Computed values

decomposition of surface-bound Si2H6 to surface-bound SiH3SiH2 and H on Rh(111) with 11.9 coadsorbed F atoms per nm², 1.01 nm² cell by harmonic transition-state theory on RPBE//rev-vdW-DF2 (remark: the saddle has no imaginary mode on a rigid slab; may be too fast, as any rise to the separated fragments isn't counted; a reactant or product has no intact minimum) → log10(reaction probability per collision from the gas) at 300 °C, site blocking by the layer ignored -10.1
reaction Ru(CH3)Cp(CO)2* → RuCp(CO)2* + CH3* on Ru(0001) precovered with 1.9 (Cp) per nm², 1.59 nm² cell by optB88-vdW//rev-vdW-DF2 (remark: the same calculation in rev-vdW-DF2 missed its lab check on clean surfaces' barriers) → activation energy from the adsorbed reactant 0.69 eV, saddle-point energy with respect to the gaseous reactant -2.05 eV
elementary step Ir(CH2CHCH2)2* + O* → Ir(CH2CHCH2)* + CH2CH(CH2)O* on Ir(100) by harmonic transition-state theory on optB88-vdW//rev-vdW-DF2 (remark: the same calculation in rev-vdW-DF2 missed its lab check on barriers; only an estimate, as no saddle converged) → log10 of the forward rate constant in site⁻¹ s⁻¹ at 200 °C and unit coverages -16.9, log10 of the forward rate constant in site⁻¹ s⁻¹ at 300 °C and unit coverages -11.4, log10 of the forward rate constant in site⁻¹ s⁻¹ at 400 °C and unit coverages -7.6, lg(k_rev/s⁻¹) at 300 °C, site-normalised, unit coverages -9.7
hexagonal VN (vanadium(III) nitride) in P-6m2, no. 187, Y replacing vanadium by RPBE on r2SCAN geometries (remark: not checked against measurements; a structure wasn't relaxed in its final electronic state) → solution energy of Y relative to bulk Y and bulk V 3.52 eV
Al(C2H5)2Cp adsorbed on Al-terminated NiAl(100) by r2SCAN+rVV10//rev-vdW-DF2 (remark: the same calculation in rev-vdW-DF2 missed its lab check on binding energies; an adsorbate's ring lies on the surface, and has nearly left its metal) → harmonic free energy of adsorption at 10 Pa and 200 °C -1.53 eV, harmonic free energy of adsorption at 10 Pa and 300 °C -1.20 eV, harmonic free energy of adsorption at 10 Pa and 400 °C -0.87 eV
gaseous Ni(CO)3(NMe3), name: tricarbonyl(trimethylamine)nickel by binary-encounter-Bethe (BEB) theory on G0W0 levels//ωB97X-D3(BJ) (remark: not checked against measurements) → Maxwellian electron-impact ionization rate coefficient at T_e = 2 eV 8.4e-16 m³/s, Maxwellian electron-impact ionization rate coefficient at T_e = 3 eV 5e-15 m³/s, Maxwellian electron-impact ionization rate coefficient at T_e = 5 eV 2.9e-14 m³/s, Maxwellian electron-impact ionization rate coefficient at T_e = 10 eV 1.5e-13 m³/s
wurtzite aluminium nitride in P63mc, no. 186, defect pair of Ca replacing Al and Li replacing Al, charge 0, spin 1/2, about C1 symmetry by r2SCAN on HSE06 geometries → total net spin on aluminum atoms 0.04 electrons, total net spin on calcium atoms 0.01 electrons, total net spin on lithium atoms 0.04 electrons, total net spin on nitrogen atoms 0.90 electrons
amorphous HfO2 with 6.7 OH per nm², surface O atom (bonded to H and Hf, and to Ta of the adsorbate; donating an H bond to O; level with the adsorbate-free surface's top heavy atom) beside the adsorbed product of the step O-H* + Ta(NMe2)5 → O-Ta(NMe2)4* + HNMe2, coverage 0.84 per nm² by HSE06 ΔSCF on r2SCAN+rVV10 geometries (remark: its lab check passed, but had no case like this; one small patch, and a learned potential made the glass; the product may have lower forms) → O 1s BE (vs. E_vac of the adsorbate-free surface, one-point calibration to experiment) 535.67 eV, O 1s binding energy shift relative to the substrate peak 1.32 eV
Zr–N bond cleavage in ZrF3-NH2 (a cluster model of an oxidized zirconium nitride surface) by HF in aqueous solution, 3 further explicit waters, etchant at 1 mol/L, a path on which the metal first binds the new group by r2SCAN-D4/SMD//B3LYP-D4 (remark: this method missed its lab check; the metal has fewer neighbors than in many solids, so may react far more easily than its film; the metal may hold too few waters; ωB97M-V's barriers on metals are below measured ones) → ΔG‡(25 °C, largest rise from reactants or any earlier minimum) 39.9 kJ/mol, log10 of the pseudo-first-order Eyring rate constant per bond in s⁻¹ at 25 °C and 1 mol/L etchant 5.8
cubic GaSb (gallium(III) antimonide) in F-43m, no. 216, in shear on (001) along [110], other stresses relaxed by RPBE → Cauchy shear stress at 21% shear strain 5.62 GPa, Cauchy shear stress at 24.5% shear strain 6.01 GPa, Cauchy shear stress at 28% shear strain 6.24 GPa, Cauchy shear stress at 31.5% shear strain 6.11 GPa
a shorted capacitor of polar (Pca21) Hf0.5Zr0.5O2 (001) between RuAl(110) electrodes, 8 cation planes thick, ordered alloy, CsCl-type RuAl strained to fit the film, abrupt single-domain model, polarization counted from cubic fluorite, with 1/2 H added for each outermost cation at its top interface, polarized toward the top interface by PBEsol with a finer k-mesh on r2SCAN+rVV10 geometries (remark: the same calculation in HSE06 missed its lab check) → electron barrier height for polarization directed away from the interface 1.42 eV, Φ_n (P pointing toward the interface) 1.67 eV, Φ_p (P pointing away from the interface) 2.63 eV, hole barrier height for polarization directed toward the interface 2.37 eV
HfO2:(Ca,Ta) in the polar Pca2₁ phase, on 6.25% and 12.5% of cation sites respectively, stress-free, one quasi-random Hf26Ta4Ca2O64 cell, single domain, axis 1 the long one and 3 along the polarization as counted from fluorite by r2SCAN+rVV10 (remark: not checked against measurements; the atoms moved further after the cell was relaxed, which leaves some stress) → piezoelectric tensor element e33 -1.57 C m⁻², piezoelectric tensor element e31 -1.78 C m⁻², piezoelectric tensor element e32 -1.51 C m⁻², piezoelectric tensor element e15 -0.18 C m⁻², piezoelectric tensor element e24 0.75 C m⁻²